DFT results

ZrS₃ (space group P2₁/m), hole transport
functional: r2SCAN with spin–orbit coupling
Seebeck coefficient S at T = 900 K and doping concentration 1e+18 cm⁻³: 777 μV K⁻¹
Seebeck coefficient S at T = 900 K and doping concentration 1e+19 cm⁻³: 583 μV K⁻¹
Seebeck coefficient S at T = 900 K and doping concentration 1e+20 cm⁻³: 386 μV K⁻¹
Seebeck coefficient S at T = 900 K and doping concentration 1e+21 cm⁻³: 198 μV K⁻¹

NaSnP (space group P6₃mc), hole transport
functional: r2SCAN with spin–orbit coupling
remark: The undoped crystal's own electrons and holes change the coefficient by 10 μV/K or more up to 10¹⁹ per cm³ at 900 K, and the second set's often at heavier doping and lower temperature too. Those values hang on the gap, and on giving electrons and holes the same relaxation time. r2SCAN usually makes a gap too narrow. HSE06 gives these bands a gap of 1.04 eV
Seebeck coefficient S at T = 900 K and doping concentration 1e+18 cm⁻³: 165 μV K⁻¹
Seebeck coefficient S at T = 900 K and doping concentration 1e+19 cm⁻³: 453 μV K⁻¹
Seebeck coefficient S at T = 900 K and doping concentration 1e+20 cm⁻³: 272 μV K⁻¹
Seebeck coefficient S at T = 900 K and doping concentration 1e+21 cm⁻³: 90 μV K⁻¹

pyrite-type GeN₂ (space group Pa3̄), hole transport
functional: r2SCAN with spin–orbit coupling
Seebeck coefficient S at T = 900 K and doping concentration 1e+18 cm⁻³: 718 μV K⁻¹
Seebeck coefficient S at T = 900 K and doping concentration 1e+19 cm⁻³: 520 μV K⁻¹
Seebeck coefficient S at T = 900 K and doping concentration 1e+20 cm⁻³: 323 μV K⁻¹
Seebeck coefficient S at T = 900 K and doping concentration 1e+21 cm⁻³: 140 μV K⁻¹

Cu₄CdZnSn₂S₈ (space group P4̄2m), hole transport
functional: HSE06 with spin–orbit coupling
Seebeck coefficient S at T = 900 K and doping concentration 1e+18 cm⁻³: 716 μV K⁻¹
Seebeck coefficient S at T = 900 K and doping concentration 1e+19 cm⁻³: 531 μV K⁻¹
Seebeck coefficient S at T = 900 K and doping concentration 1e+20 cm⁻³: 334 μV K⁻¹
Seebeck coefficient S at T = 900 K and doping concentration 1e+21 cm⁻³: 151 μV K⁻¹

CaTaO2N (space group Pmc21), electrons
functional: r2SCAN with spin–orbit coupling
Seebeck coefficient S at T = 900 K and doping concentration 1e+18 cm⁻³: -718 μV K⁻¹
Seebeck coefficient S at T = 900 K and doping concentration 1e+19 cm⁻³: -520 μV K⁻¹
Seebeck coefficient S at T = 900 K and doping concentration 1e+20 cm⁻³: -330 μV K⁻¹
Seebeck coefficient S at T = 900 K and doping concentration 1e+21 cm⁻³: -162 μV K⁻¹

SnSe₂ (space group Fd3̄m), n-type carriers
functional: HSE06 with spin–orbit coupling
Seebeck coefficient S at T = 900 K and doping concentration 1e+18 cm⁻³: -405 μV K⁻¹
Seebeck coefficient S at T = 900 K and doping concentration 1e+19 cm⁻³: -397 μV K⁻¹
Seebeck coefficient S at T = 900 K and doping concentration 1e+20 cm⁻³: -212 μV K⁻¹
Seebeck coefficient S at T = 900 K and doping concentration 1e+21 cm⁻³: -68 μV K⁻¹

Sr₃Ga₄O₉ (space group P1̄), hole transport
functional: r2SCAN with spin–orbit coupling
remark: The holes are so heavy that they may hop rather than move in bands, which the calculation assumes
Seebeck coefficient S at T = 900 K and doping concentration 1e+18 cm⁻³: 833 μV K⁻¹
Seebeck coefficient S at T = 900 K and doping concentration 1e+19 cm⁻³: 635 μV K⁻¹
Seebeck coefficient S at T = 900 K and doping concentration 1e+20 cm⁻³: 437 μV K⁻¹
Seebeck coefficient S at T = 900 K and doping concentration 1e+21 cm⁻³: 242 μV K⁻¹

LaAgOTe (space group P4/nmm), hole transport
functional: r2SCAN with spin–orbit coupling
Seebeck coefficient S at T = 900 K and doping concentration 1e+18 cm⁻³: 608 μV K⁻¹
Seebeck coefficient S at T = 900 K and doping concentration 1e+19 cm⁻³: 411 μV K⁻¹
Seebeck coefficient S at T = 900 K and doping concentration 1e+20 cm⁻³: 229 μV K⁻¹
Seebeck coefficient S at T = 900 K and doping concentration 1e+21 cm⁻³: 98 μV K⁻¹

NaLa2(CO3)3F (space group P-6m2), holes
functional: r2SCAN with spin–orbit coupling
Seebeck coefficient S at T = 900 K and doping concentration 1e+18 cm⁻³: 705 μV K⁻¹
Seebeck coefficient S at T = 900 K and doping concentration 1e+19 cm⁻³: 507 μV K⁻¹
Seebeck coefficient S at T = 900 K and doping concentration 1e+20 cm⁻³: 308 μV K⁻¹
Seebeck coefficient S at T = 900 K and doping concentration 1e+21 cm⁻³: 114 μV K⁻¹

spinel ZnAl₂S₄, hole transport
functional: HSE06 with spin–orbit coupling
Seebeck coefficient S at T = 900 K and doping concentration 1e+18 cm⁻³: 786 μV K⁻¹
Seebeck coefficient S at T = 900 K and doping concentration 1e+19 cm⁻³: 588 μV K⁻¹
Seebeck coefficient S at T = 900 K and doping concentration 1e+20 cm⁻³: 389 μV K⁻¹
Seebeck coefficient S at T = 900 K and doping concentration 1e+21 cm⁻³: 192 μV K⁻¹

Cs3ReO5 (space group Cmcm), holes
functional: r2SCAN with spin–orbit coupling
remark: The holes are so heavy that they may hop rather than move in bands, which the calculation assumes
Seebeck coefficient S at T = 900 K and doping concentration 1e+18 cm⁻³: 852 μV K⁻¹
Seebeck coefficient S at T = 900 K and doping concentration 1e+19 cm⁻³: 653 μV K⁻¹
Seebeck coefficient S at T = 900 K and doping concentration 1e+20 cm⁻³: 455 μV K⁻¹
Seebeck coefficient S at T = 900 K and doping concentration 1e+21 cm⁻³: 254 μV K⁻¹

half-Heusler HfRhBi, n-type carriers
functional: HSE06 with spin–orbit coupling
Seebeck coefficient S at T = 900 K and doping concentration 1e+18 cm⁻³: -387 μV K⁻¹
Seebeck coefficient S at T = 900 K and doping concentration 1e+19 cm⁻³: -358 μV K⁻¹
Seebeck coefficient S at T = 900 K and doping concentration 1e+20 cm⁻³: -213 μV K⁻¹
Seebeck coefficient S at T = 900 K and doping concentration 1e+21 cm⁻³: -145 μV K⁻¹